Computed values

With GFN1-xTB (tight binding), we obtain for tetragonal ordered Ge₀.₅Si₂.₅N₄ in I-4, tetragonal (-1% (110) biaxial strain) a calculated smallest direct gap of 4.069 eV.